Simulation summary

r2SCAN predicts that Ni3PdGe4 (Pm) has a 4p-projected electron count per Ge site in the occupied bands of 2.8 and a centre of gravity of the occupied Ge 4p states with respect to the Fermi energy of -4.09 eV.
r2SCAN gives K4Zn2SnSi (#38) a 5p-projected electron count per Sn site in the occupied bands of 4.1, an occupied Sn 5p band centre relative to the VBM of -1.21 eV, a 3p-projected electron count per Si site in the occupied bands of 4.0 and an occupied Si 3p band centre relative to the VBM of -1.38 eV.
r2SCAN gives Ca2MgPt2Ge3 (#8) a 5d-projected electron count per Pt site in the occupied bands of 9.1, a centre of gravity of the occupied Pt 5d states with respect to the Fermi energy of -3.76 eV, a 4s-projected electron count per Ge site in the occupied bands of 1.6, a centre of gravity of the occupied Ge 4s states with respect to the Fermi energy of -8.69 eV, a 4p-projected electron count per Ge site in the occupied bands of 3.2 and a centre of gravity of the occupied Ge 4p states with respect to the Fermi energy of -3.24 eV.
r2SCAN+rVV10 predicts that K2In2Se3 (#12) has a 3p-projected electron count per K site in the occupied bands of 6.0, an occupied K 3p band centre relative to the VBM of -13.71 eV, a 5s-projected electron count per In site in the occupied bands of 1.1, an occupied In 5s band centre relative to the VBM of -5.37 eV, a 5p-projected electron count per In site in the occupied bands of 1.7 and a 4p-projected electron count per Se site in the occupied bands of 4.8.
r2SCAN predicts that Y5Ir2Ga (#140) has a 4d-projected electron count per Y site in the occupied bands of 2.0, a centre of gravity of the occupied Y 4d states with respect to the Fermi energy of -2.15 eV, a 5d-projected electron count per Ir site in the occupied bands of 8.1, a centre of gravity of the occupied Ir 5d states with respect to the Fermi energy of -2.75 eV, a 4s-projected electron count per Ga site in the occupied bands of 1.3 and a centre of gravity of the occupied Ga 4s states with respect to the Fermi energy of -6.21 eV.
r2SCAN predicts that Nb3CoAl3Si2 (P-62m) has a 4d-projected electron count per Nb site in the occupied bands of 4.5, a centre of gravity of the occupied Nb 4d states with respect to the Fermi energy of -2.45 eV, a 3d-projected electron count per Co site in the occupied bands of 8.1, a centre of gravity of the occupied Co 3d states with respect to the Fermi energy of -1.81 eV, a 3p-projected electron count per Al site in the occupied bands of 2.2 and a centre of gravity of the occupied Al 3p states with respect to the Fermi energy of -4.11 eV.
r2SCAN+rVV10 gives K2CrP2S7 (#12) a 3p-projected electron count per K site in the occupied bands of 6.0, an occupied K 3p band centre relative to the VBM of -13.03 eV, a 3d-projected electron count per Cr site in the occupied bands of 4.7, an occupied Cr 3d band centre relative to the VBM of -2.11 eV, a 3p-projected electron count per P site in the occupied bands of 2.9 and a 3p-projected electron count per S site in the occupied bands of 4.6.
r2SCAN+U+rVV10 predicts that (NH4)2Mn(H2P2O7)2·2H2O (#2) has a 3p-projected electron count per P site in the occupied bands of 1.1, an occupied P 3p band centre relative to the VBM of -6.88 eV, a 2p-projected electron count per O site in the occupied bands of 5.0 and an occupied O 2p band centre relative to the VBM of -4.65 eV.
r2SCAN+U gives BiCoPa2O8 (#82) a 6d-projected electron count per Pa site in the occupied bands of 1.5, an occupied Pa 6d band centre relative to the VBM of -3.98 eV, a 5f-projected electron count per Pa site in the occupied bands of 1.4, an occupied Pa 5f band centre relative to the VBM of -2.46 eV, a 2p-projected electron count per O site in the occupied bands of 4.8 and an occupied O 2p band centre relative to the VBM of -2.76 eV.
r2SCAN predicts that CaNiPdGa2 (I-4m2) has a 4p-projected electron count per Ga site in the occupied bands of 2.5 and a centre of gravity of the occupied Ga 4p states with respect to the Fermi energy of -2.80 eV.
r2SCAN gives LaNiSb (P-6m2) a 5d-projected electron count per La site in the occupied bands of 2.1, a centre of gravity of the occupied La 5d states with respect to the Fermi energy of -2.42 eV, a 4f-projected electron count per La site in the occupied bands of 0.2, a centre of gravity of the occupied La 4f states with respect to the Fermi energy of -1.57 eV, a 3d-projected electron count per Ni site in the occupied bands of 9.0 and a centre of gravity of the occupied Ni 3d states with respect to the Fermi energy of -1.48 eV.
r2SCAN+rVV10 predicts that I2BrCl (Cmc21) has a 5p-projected electron count per I site in the occupied bands of 4.7, an occupied I 5p band centre relative to the VBM of -2.13 eV, a 4p-projected electron count per Br site in the occupied bands of 5.2, an occupied Br 4p band centre relative to the VBM of -1.98 eV, a 3p-projected electron count per Cl site in the occupied bands of 5.3 and an occupied Cl 3p band centre relative to the VBM of -2.26 eV.
r2SCAN+rVV10 gives Hg3GaAsSCl4 (P63mc) a 5d-projected electron count per Hg site in the occupied bands of 9.9, an occupied Hg 5d band centre relative to the VBM of -5.86 eV, a 4s-projected electron count per Ga site in the occupied bands of 0.9, an occupied Ga 4s band centre relative to the VBM of -8.97 eV, a 4p-projected electron count per Ga site in the occupied bands of 1.6 and a 4s-projected electron count per As site in the occupied bands of 1.9.
r2SCAN+rVV10 predicts that La6Pt2Se3S (#12) has a 5d-projected electron count per La site in the occupied bands of 2.0, a centre of gravity of the occupied La 5d states with respect to the Fermi energy of -2.97 eV, a 4f-projected electron count per La site in the occupied bands of 0.2, a centre of gravity of the occupied La 4f states with respect to the Fermi energy of -2.77 eV, a 5d-projected electron count per Pt site in the occupied bands of 8.9 and a centre of gravity of the occupied Pt 5d states with respect to the Fermi energy of -3.74 eV.
r2SCAN gives Ni8Al2Sb (#12) a 5p-projected electron count per Sb site in the occupied bands of 3.6 and a centre of gravity of the occupied Sb 5p states with respect to the Fermi energy of -5.27 eV.
r2SCAN gives Ti2Rh3Zn (#123) a 3d-projected electron count per Ti site in the occupied bands of 2.7, a centre of gravity of the occupied Ti 3d states with respect to the Fermi energy of -3.13 eV, a 4d-projected electron count per Rh site in the occupied bands of 8.4, a centre of gravity of the occupied Rh 4d states with respect to the Fermi energy of -3.43 eV, a 3d-projected electron count per Zn site in the occupied bands of 10 and a centre of gravity of the occupied Zn 3d states with respect to the Fermi energy of -7.62 eV.